DFT results

r²SCAN gives v<sub>Ga</sub>[0] (site 6 of 7) in Ga<sub>7</sub>P<sub>3</sub>As<sub>3</sub>Sb (Cm, no. 8) (42-atom host supercell) a theoretical gap between filled and empty levels of 0.000 eV.
DFT-LDA predicts that Ta substituting for V in Ag3VTe4 (Pmn21) (1 in 4) has a theoretical gap between filled and empty levels of 0.129 eV.
GGA-PBEsol predicts that Sn<sub>6</sub>Ge<sub>7</sub>Si<sub>3</sub> (Pm, no. 6) has a theoretical gap between filled and empty levels of 0.000 eV.
r2SCAN+rVV10 predicts that FeTeSe (P2/m) has a theoretical gap between filled and empty levels of 0.092 eV.
HSE gives Re<sub>Sb</sub> (next to 6 Se) in Sb<sub>2</sub>Se<sub>2</sub>Te (R3m, no. 160) (with 12.5% rhenium) (remark: doubtful: the moment doesn't fit the electron count, so bands are partly filled on this k-mesh) a theoretical gap between filled and empty levels of 0.000 eV, a net spin moment of the cell of 0.752 μB and a largest spin moment on one atom of 0.524 μB.
sX-LDA gives Va<sub>O</sub>[0] in RbH<sub>4</sub>VO<sub>2</sub>F<sub>4</sub> (C2/c, no. 15) (24-atom host supercell) a theoretical gap between filled and empty levels of 4.548 eV, a net spin moment of the cell of 4 μB and a largest spin moment on one atom of 1.938 μB.
optB86b-vdW predicts that Mg<sub>Si</sub> in CuSiO<sub>3</sub> (Pmma, no. 51) (with 12.5% magnesium) (remark: not the ground state) has a theoretical gap between filled and empty levels of 0.117 eV.
MS1 predicts that Zr substituting for Te (site 1 of 3) in alpha-As2Te3 (C2/m) (1 in 18) has a theoretical gap between filled and empty levels of 0.000 eV.
r²SCAN predicts that Ge<sub>As</sub> (site 1 of 3) in Sn<sub>2</sub>AgAs<sub>3</sub> (Cc, no. 9) (site fraction 1/18) has a theoretical gap between filled and empty levels of 0.000 eV.
HSE gives Bi<sub>Si</sub> (site 1 of 3) in SnSi<sub>7</sub>Ge<sub>8</sub> (P3m1, no. 156) (with 14.3% bismuth) a theoretical gap between filled and empty levels of 0.000 eV.
HSE gives Al<sub>B</sub> in RaB<sub>2</sub>PbO<sub>6</sub> (R-3, no. 148) (site fraction 1/8) a theoretical gap between filled and empty levels of 3.092 eV.
r2SCAN0 gives I<sub>S</sub> (site 1 of 2) in GaPO<sub>2</sub>S<sub>2</sub> (P1, no. 1) (site fraction 1/12) a theoretical gap between filled and empty levels of 2.574 eV, a net spin moment of the cell of 1 μB and a largest spin moment on one atom of 0.250 μB.
rVV10 gives S<sub>Sn</sub>[0] in SnTiS<sub>2</sub>Se<sub>2</sub> (P-3m1, no. 164) (54-atom host supercell) a theoretical gap between filled and empty levels of 0.032 eV.
HSE gives ErNaRb<sub>2</sub>F<sub>6</sub> (Fm-3m, no. 225) a theoretical gap between filled and empty levels of 6.469 eV and a largest spin moment on one atom of 2.937 μB.
PBEsol+U predicts that RuAl2 (Fddd) has a theoretical gap between filled and empty levels of 0.079 eV.
rev-vdW-DF2 gives I<sub>Se</sub> in Hf<sub>2</sub>SeTe<sub>3</sub> (P-3m1, no. 164) (site fraction 1/6) a theoretical gap between filled and empty levels of 0.000 eV.
HSE predicts that B<sub>N</sub>[0] in r-BN (R3m, no. 160) (64-atom host supercell) has a theoretical gap between filled and empty levels of 2.504 eV.
r²SCAN predicts that v<sub>As</sub>[0] (site 1 of 6) in Al<sub>3</sub>InPAs<sub>3</sub> (P3m1, no. 156) (48-atom host supercell) has a theoretical gap between filled and empty levels of 0.000 eV.
r2SCAN+D3(BJ)+SOC predicts that V<sub>6</sub>HfGe<sub>6</sub> (P6/mmm, no. 191) has a theoretical gap between filled and empty levels of 0.000 eV.
TM predicts that Mo<sub>Pb</sub> in B1 PbSe (site fraction 1/16) (remark: doubtful: the moment doesn't fit the electron count, so bands are partly filled on this k-mesh) has a theoretical gap between filled and empty levels of 0.000 eV.
HSE predicts that a neutral H interstitial in LaNiO6At (P312) (27-atom cell) has a theoretical gap between filled and empty levels of 0.961 eV and a net spin moment of the cell of 1 μB.
LC-ωPBE predicts that Cu<sub>Mg</sub> (site 2 of 2) in TiMgSiO<sub>5</sub> (P1, no. 1) (site fraction 1/4) has a theoretical gap between filled and empty levels of 9.151 eV, a net spin moment of the cell of 1 μB and a largest spin moment on one atom of 0.753 μB.
rVV10 predicts that Sb substituting for S (next to 3 Mo) in WMoSTe3 (P3m1) (1 in 6) has a theoretical gap between filled and empty levels of 0.000 eV.
HSE gives As<sub>S</sub> (site 2 of 4) in Zn<sub>3</sub>MgS<sub>2</sub>Se<sub>2</sub> (P3m1, no. 156) (site fraction 1/12) a theoretical gap between filled and empty levels of 0.000 eV.